DFT results

According to r²SCAN, Mg-site Bi (4-fold site) in Mg2 O4 Si1 (No. 36) (site fraction 1/20) has a total spin moment per cell of 1 μB and a largest atomic spin magnetic moment of 0.099 μB.
At the HSE level, the (100) surface of Al2 Au1 La1 Pt1 (No. 129) (slab thickness = 6.6 Å) shows a density of states N(E) averaged over approximately E_F ± 0.2 eV of 0.575 states/eV per atom.
According to HSE, the (100) surface of As2 B2 Ga1 Sb1 (No. 44) (slab thickness = 5.3 Å) (remark: doubtful) has a calculated band gap of 0.25 eV.
According to PET-MAD-S 1.6+D3(BJ) (machine-learned potential), Ga-site Ge (site 3 of 3) in Al3 As2 Ga3 P4 (No. 8) (site fraction 1/9) has an energy of substitution of 0.90 eV.
According to GGA-PBEsol, a neutral vacant Ti site in Ge2 Ti1 Zr2 (No. 127) (cell size N_atoms = 30) has a density of states N(E) averaged over approximately E_F ± 0.4 eV of 0.765 states/eV per atom.
According to HSE, In-site Ge (11-fold site) in Ag6 In4 Sr1 (No. 143) (site fraction 1/12) has a density of states N(E) averaged over approximately E_F ± 0.4 eV of 0.328 states/eV per atom.
At the HSE12 level, the (11-20) surface of ZrTiC2 (R-3m) (9.5 Å film) shows a calculated band gap of 0.00 eV.
According to HSEsol+SOC, the (110) surface of Hf1 Mo1 Zn1 Zr1 (No. 216) (slab thickness = 7.0 Å) has a calculated band gap of 0.00 eV.
According to PET-OMAD-S (machine-learned potential), In1 Pd2 (No. 12) has a B_0 of 147 GPa.
At the r²SCAN+SOC level, As-site Se (site 2 of 2) in As2 Ga7 P1 Sb4 (No. 8) (site fraction 1/6) (remark: doubtful: it includes the strain energy of another functional's geometry) shows an energy of substitution of 0.20 eV.
According to GGA-PBEsol, Hf substituting for W (site 2 of 2) in Ti3Nb2W2N7 (P3m1) (25% Hf) has a density of states N(E) averaged over approximately E_F ± 0.4 eV of 0.439 states/eV per atom.
According to r²SCAN, PtAsN (P213) (remark: doubtful: it includes the strain energy of another functional's geometry) has a formation energy referenced to the Pa-3 phases of PtN2 and PtAs2 of 121.1 meV per atom.
According to HSE, the (11-20) surface of Ca1 Ge1 Zn1 (No. 194) (slab thickness = 8.5 Å) has an electron affinity χ of 3.16 eV.
At the MACE-MPA-0 (machine-learned potential) level, Ba1 Ca1 N1 Sb1 Zn1 (No. 11) shows an enthalpy of formation of -0.76 eV atom⁻¹.
According to HSE, a (100)-cut slab of Ba1 Bi1 In3 (~7 Å thick, outermost In replaced by Pb) has a work function φ of 3.27 eV.
At the SevenNet-l3i5 (machine-learned potential) level, the (10-11) surface of Li2CaAg2P2 (R-3m) (10.9 Å film) shows a surface energy of 0.82 J/m2.
According to r²SCAN, a neutral Bi-on-As antisite in As1 Bi1 Ca2 (No. 123) (cell size N_atoms = 32) has a density of states N(E) averaged over approximately E_F ± 0.4 eV of 0.344 states/eV per atom.
At the BEEF-vdW level, Ta substituting for Hf in HfZrCTe (P-3m1) (1 in 8) shows a density of states N(E) averaged over approximately E_F ± 0.4 eV of 0.290 states/eV per atom.
According to HSE, the (100) surface of Ag4 Al5 (No. 2) (slab thickness = 4.0 Å) has a density of states N(E) averaged over approximately E_F ± 0.2 eV of 0.395 states/eV per atom.
According to PET-OMat-S (machine-learned potential), the (010) surface of Fe2 Mn1 Ni3 (No. 38) (slab thickness = 6.9 Å) has a surface energy of 2.29 J/m2.
According to r²SCAN, Fe2 Ir3 Ni2 (No. 63) has a net magnetization of 1.11 μB/atom.
According to HSE, the (100) surface of Ni5 Pd2 Pt2 (No. 12) (slab thickness = 10.4 Å) has a density of states N(E) averaged over approximately E_F ± 0.2 eV of 0.291 states/eV per atom, a spin polarisation in the vicinity of the Fermi level of -30.30 % and a largest atomic spin magnetic moment of 1.288 μB.
According to WC, the (100) surface of Rb2KTcO4 (I-4) (12.7 Å film) (remark: doubtful: it includes the strain energy of another functional's geometry) has a surface energy of 0.24 J/m2.
At the HSE level, the (0001) surface of Sr3As2 (P-3m1) (20.2 Å film) shows a calculated band gap of 1.52 eV.